Simulation summary

When GeNi₆Si [P4/mmm, tetragonal] (+1% biaxial strain in the (001) plane) is calculated with DFT (PBE) (remark: doubtful: the average over energy may be far from the value at the Fermi level itself, and can even change the other way), the density of states within about 0.2 eV of the Fermi level is 0.472 states/eV per atom.

We ran DFT (LDA) on the tantalum niobium nitride Ta₃Nb₂N₅ [Cm, monoclinic] (remark: doubtful: it includes the strain energy of another functional's geometry) and found that its formation energy is -1.57 eV/atom.

We ran DFT (LDA) on an atomically thin sheet of hafnium zirconium selenide Hf₄ZrSe₁₀ and found that its electron affinity is 5.29 eV.

When the scandium indium aluminum oxide Sc₂InAlO₆ [P6̄m2, hexagonal] is calculated with DFT (PBEsol), the hole mass (harmonic mean over directions) is 1.288 m_e.

When BaCaO₆SnTi [I4̄, tetragonal] (on the lattice of SrCaTiSnO6) is calculated with DFT (PBE), the electron effective mass is 0.78 m_e.

We ran Stillinger-Weber (force field) on Hg₃SSeTe [P3m1, trigonal] and found that its shear modulus (Hill average) is 16.80 GPa, its Young's modulus (Hill average) is 45.39 GPa, its elastic constant C11 is 72.11 GPa, its elastic constant C12 is 38.98 GPa, its elastic constant C13 is 38.08 GPa and its elastic constant C33 is 82.41 GPa.

When GeS₄Si [P2₁, monoclinic] is calculated with DFT (PBE), the hole mass (harmonic mean over directions) is 1.606 m_e.

We ran DFT (PBEsol) on AlIn₂P₂Sb [Imm2, orthorhombic] (-0.75% biaxial strain in the (100) plane) and found that its energy relative to the unstrained cell is 1.140 meV/atom and its mean in-plane stress, positive in tension is -0.926 GPa.

When Al₂AsP [Pm, monoclinic] (-0.8% uniaxial strain along [010]) is calculated with DFT (PBE), the energy relative to the unstrained cell is 0.532 meV/atom and the uniaxial stress, positive in tension is -0.931 GPa.

When the strontium europium magnesium antimonide SrEuMg₄Sb₄ [P2/m, monoclinic] is calculated with LDA (VWN), the magnetic moment is 0.70 μB/atom.

We ran SevenNet-l3i5 (machine-learned potential) on WMoO6 [Pmm2] and found that its lowest optical phonon at the zone centre (negative if imaginary) is -179.5 cm⁻¹.

When InP (Fm-3m) is measured, the bulk modulus is 130 GPa (6-coordinate, high-pressure phase). We ran DFT (r2SCAN) on rock-salt indium monophosphide and found that its bulk modulus is 85 GPa.

When the sodium copper oxide NaCuO [I4/mmm, tetragonal] (-3.6% biaxial strain in the (001) plane) is calculated with HSE06+D3(BJ), the calculated smallest direct gap is 2.836 eV.

When CuAu-ordered AlAs₂In [P4̄m2, tetragonal] (+2.4% biaxial strain in the (001) plane) is calculated with DFT (PBE), the hole mass (harmonic mean over directions) is 0.112 m_e, the energy relative to the unstrained cell is 8.066 meV/atom and the mean in-plane stress, positive in tension is 1.956 GPa.

When the titanium vanadium silicide TiVSi₂ [Pmmm, orthorhombic] is calculated with DFT (r2SCAN), the lowest optical phonon at the zone centre (negative if imaginary) is 89.87 cm⁻¹.

We ran DFT (PBEsol) on Sn3SiC4 [P-43m] (+0.75% biaxial strain in the (001) plane) and found that its density is 6.211 g/cm³, its mean distance to the nearest neighbour is 2.024 Å, its shortest distance from Si to its first shell of neighbours is 1.933 Å, its longest distance from Si to its first shell of neighbours is 1.933 Å and its strain normal to the (001) plane is -0.677 %.